Q: What does r2SCAN shifted to the HSE06 gap+SOC give for cotunnite (PbCl2) (space group Pnma)?
A: The direct absorption onset at α = 1 μm⁻¹ is 4.24 eV, the calculated excess of the optical onset over the energy gap is 0.15 eV, the direct absorption onset at α = 10 μm⁻¹ is 4.36 eV, the optical absorption coefficient for vertical transitions at a wavelength of 589 nm is 0.00 per μm and the theoretical maximum power conversion efficiency of a 0.5 μm thick solar cell from direct absorption is 0.0 %.

Q: What does r2SCAN shifted to the HSE06 gap give for KAl$_{3}$Si$_{3}$O$_{10}$(OH)$_{2}$ (space group Cc)?
A: The direct absorption onset at α = 1 μm⁻¹ is 7.14 eV, the calculated excess of the optical onset over the energy gap is 0.44 eV, the direct absorption onset at α = 10 μm⁻¹ is 8.71 eV, the optical absorption coefficient for vertical transitions at a wavelength of 589 nm is 0.00 per μm and the theoretical maximum power conversion efficiency of a 0.5 μm thick solar cell from direct absorption is 0.0 %.

Q: What does r2SCAN shifted to the HSE06 gap give for Ca(BF$_{4}$)$_{2}$ (space group C2/m)?
A: The direct absorption onset at α = 1 μm⁻¹ is 10.96 eV, the calculated excess of the optical onset over the energy gap is 0.64 eV, the direct absorption onset at α = 10 μm⁻¹ is 11.41 eV, the optical absorption coefficient for vertical transitions at a wavelength of 589 nm is 0.00 per μm and the theoretical maximum power conversion efficiency of a 0.5 μm thick solar cell from direct absorption is 0.0 %.

Task: estimate the r2SCAN+rVV10 shifted to the HSE06 gap result for RbAgZn2Cl6 (space group C2/c).
Answer: direct absorption onset at α = 1 μm⁻¹ 5.26 eV, calculated excess of the optical onset over the energy gap 0.72 eV, direct absorption onset at α = 10 μm⁻¹ 5.98 eV, optical absorption coefficient for vertical transitions at a wavelength of 589 nm 0.00 per μm and theoretical maximum power conversion efficiency of a 0.5 μm thick solar cell from direct absorption 0.0 %

Task: estimate the r2SCAN+U shifted to the HSE06 gap result for Mn$_{2}$Ta$_{2}$O$_{7}$ (space group C2/m).
Answer: direct absorption onset at α = 1 μm⁻¹ 4.32 eV, calculated excess of the optical onset over the energy gap 0.13 eV, direct absorption onset at α = 10 μm⁻¹ 4.41 eV, optical absorption coefficient for vertical transitions at a wavelength of 589 nm 0.00 per μm and theoretical maximum power conversion efficiency of a 0.5 μm thick solar cell from direct absorption 0.0 %

Task: estimate the r2SCAN+rVV10 shifted to the HSE06 gap result for C12H12CaN2O8 (space group P21/c).
Answer: direct absorption onset at α = 1 μm⁻¹ 3.93 eV, calculated excess of the optical onset over the energy gap 0.04 eV, direct absorption onset at α = 10 μm⁻¹ 3.95 eV, optical absorption coefficient for vertical transitions at a wavelength of 589 nm 0.00 per μm and theoretical maximum power conversion efficiency of a 0.5 μm thick solar cell from direct absorption 0.1 %

Q: What does r2SCAN+rVV10 shifted to the HSE06 gap give for BPS$_{4}$ (space group P222)?
A: The direct absorption onset at α = 1 μm⁻¹ is 3.61 eV, the calculated excess of the optical onset over the energy gap is 0.20 eV, the direct absorption onset at α = 10 μm⁻¹ is 4.22 eV, the optical absorption coefficient for vertical transitions at a wavelength of 589 nm is 0.00 per μm and the theoretical maximum power conversion efficiency of a 0.5 μm thick solar cell from direct absorption is 0.8 %.

Q: What does r2SCAN shifted to the HSE06 gap give for CsSc(HPO4)2 (space group P21/c)?
A: The direct absorption onset at α = 1 μm⁻¹ is 7.19 eV, the calculated excess of the optical onset over the energy gap is 0.06 eV, the direct absorption onset at α = 10 μm⁻¹ is 7.30 eV, the optical absorption coefficient for vertical transitions at a wavelength of 589 nm is 0.00 per μm and the theoretical maximum power conversion efficiency of a 0.5 μm thick solar cell from direct absorption is 0.0 %.

Q: What does r2SCAN+U+rVV10 shifted to the HSE06 gap give for Rb2CrCl3F (space group Immm)?
A: The direct absorption onset at α = 1 μm⁻¹ is 3.23 eV, the calculated excess of the optical onset over the energy gap is 0.53 eV, the direct absorption onset at α = 10 μm⁻¹ is 3.41 eV, the optical absorption coefficient for vertical transitions at a wavelength of 589 nm is 0.00 per μm and the theoretical maximum power conversion efficiency of a 0.5 μm thick solar cell from direct absorption is 2.1 %.

Task: estimate the r2SCAN+rVV10 shifted to the HSE06 gap result for Tl$_{4}$PuCl$_{7}$ (space group C2/m).
Answer: direct absorption onset at α = 1 μm⁻¹ 5.32 eV, calculated excess of the optical onset over the energy gap 1.68 eV, direct absorption onset at α = 10 μm⁻¹ 5.99 eV, optical absorption coefficient for vertical transitions at a wavelength of 589 nm 0.00 per μm and theoretical maximum power conversion efficiency of a 0.5 μm thick solar cell from direct absorption 0.0 %

Task: estimate the r2SCAN+rVV10 shifted to the HSE06 gap result for C$_{28}$H$_{24}$O$_{4}$S$_{4}$ (space group P$\bar{1}$).
Answer: direct absorption onset at α = 1 μm⁻¹ 3.94 eV, calculated excess of the optical onset over the energy gap 0.04 eV, direct absorption onset at α = 10 μm⁻¹ 4.06 eV, optical absorption coefficient for vertical transitions at a wavelength of 589 nm 0.00 per μm and theoretical maximum power conversion efficiency of a 0.5 μm thick solar cell from direct absorption 0.1 %

Task: estimate the r2SCAN+rVV10 shifted to the HSE06 gap result for C12H4Cl4S4 (space group P21/c).
Answer: direct absorption onset at α = 1 μm⁻¹ 3.22 eV, calculated excess of the optical onset over the energy gap 0.07 eV, direct absorption onset at α = 10 μm⁻¹ 3.64 eV, optical absorption coefficient for vertical transitions at a wavelength of 589 nm 0.00 per μm and theoretical maximum power conversion efficiency of a 0.5 μm thick solar cell from direct absorption 2.3 %

Task: estimate the r2SCAN+rVV10 shifted to the HSE06 gap result for LiCaPuCl$_{6}$ (space group P$\bar{3}$1c).
Answer: direct absorption onset at α = 1 μm⁻¹ 5.85 eV, calculated excess of the optical onset over the energy gap 2.21 eV, direct absorption onset at α = 10 μm⁻¹ 6.13 eV, optical absorption coefficient for vertical transitions at a wavelength of 589 nm 0.00 per μm and theoretical maximum power conversion efficiency of a 0.5 μm thick solar cell from direct absorption 0.1 %

Q: What does r2SCAN+rVV10 shifted to the HSE06 gap give for Cs2ReBr2Cl4 (space group I4/mmm)?
A: The direct absorption onset at α = 1 μm⁻¹ is 3.16 eV, the calculated excess of the optical onset over the energy gap is 0.10 eV, the direct absorption onset at α = 10 μm⁻¹ is 3.21 eV, the optical absorption coefficient for vertical transitions at a wavelength of 589 nm is 0.00 per μm and the theoretical maximum power conversion efficiency of a 0.5 μm thick solar cell from direct absorption is 1.5 %.

Task: estimate the r2SCAN+rVV10 shifted to the HSE06 gap result for Na3Ce3ThS8 (space group R-3m).
Answer: direct absorption onset at α = 1 μm⁻¹ 3.06 eV, calculated excess of the optical onset over the energy gap 0.04 eV, direct absorption onset at α = 10 μm⁻¹ 5.30 eV, optical absorption coefficient for vertical transitions at a wavelength of 589 nm 0.00 per μm and theoretical maximum power conversion efficiency of a 0.5 μm thick solar cell from direct absorption 3.4 %

Q: What does r2SCAN shifted to the HSE06 gap give for RbNaSnF$_{6}$ (space group P$\bar{3}$1c)?
A: The direct absorption onset at α = 1 μm⁻¹ is 8.33 eV, the calculated excess of the optical onset over the energy gap is 0.39 eV, the direct absorption onset at α = 10 μm⁻¹ is 8.59 eV, the optical absorption coefficient for vertical transitions at a wavelength of 589 nm is 0.00 per μm and the theoretical maximum power conversion efficiency of a 0.5 μm thick solar cell from direct absorption is 0.0 %.